DFT (r2SCAN) predicts that Ta3CoGe2C in Fd-3m (remark: the magnetic order is undecided) has a largest atomic moment of 0.81 μB, a magnetisation of 0.11 T, a size of the spin polarisation at Fermi level of 25 % and a lead of parallel spins over the best other order of 2.8 meV per magnetic atom. DFT (r2SCAN) predicts that Y6Ni23 in P3m1 (remark: the magnetic order is undecided) has a largest atomic moment of 0.49 μB, a magnetisation of 0.19 T, a size of the spin polarisation at Fermi level of 46 % and a lead of parallel spins over the best other order of 1 meV per magnetic atom. DFT (r2SCAN) gives Gd2MgB4O10 in #14 a largest atomic moment of 6.85 μB, a magnetisation of 0.00 T and a lead of parallel spins over the best other order of -2 meV per magnetic atom. DFT (r2SCAN) gives the nickel rhodium phosphide NiRhP6 in #12 a largest atomic moment of 0.13 μB, a magnetisation of 0.02 T and a size of the spin polarisation at Fermi level of 5 %. DFT (r2SCAN) gives the titanium oxide Ti9O17 in #8 a largest atomic moment of 0.45 μB, a magnetisation of 0.06 T and a size of the spin polarisation at Fermi level of 61 %. r2SCAN+U predicts that the bismuth iron oxide BiFeO4 in #26 has a largest atomic moment of 3.96 μB, a magnetisation of 0.00 T and a lead of parallel spins over the best other order of -41 meV per magnetic atom. r2SCAN+rVV10 gives intermetallic PaCo2 in #164 (remark: the magnetic order is undecided) a largest atomic moment of 1.22 μB, a magnetisation of 0.29 T and a size of the spin polarisation at Fermi level of 25 %. DFT (r2SCAN) gives the manganese cobalt silicide Mn2Co5Si12 in #123 a largest atomic moment of 3.04 μB, a magnetisation of 0.00 T, a size of the spin polarisation at Fermi level of 0.00 % and a lead of parallel spins over the best other order of -5 meV per magnetic atom. DFT (r2SCAN) gives Fe2CoSn in Cmcm a largest atomic moment of 2.88 μB, a magnetisation of 1.53 T, a size of the spin polarisation at Fermi level of 29 % and a lead of parallel spins over the best other order of 36 meV per magnetic atom. DFT (r2SCAN) gives Cr4C3N in #160 a largest atomic moment of 1.75 μB, a magnetisation of 0.00 T, a size of the spin polarisation at Fermi level of 0.00 % and a lead of parallel spins over the best other order of -171 meV per magnetic atom. r2SCAN+U gives the silver vanadium oxide Ag2V2O7 in #15 a largest atomic moment of 0.35 μB, a magnetisation of 0.00 T and a lead of parallel spins over the best other order of -27 meV per magnetic atom. DFT (r2SCAN) gives the chromium cobalt boride Cr2CoB2 in #65 a largest atomic moment of 1.80 μB, a magnetisation of 1.15 T, a size of the spin polarisation at Fermi level of 16 % and a lead of parallel spins over the best other order of 5 meV per magnetic atom.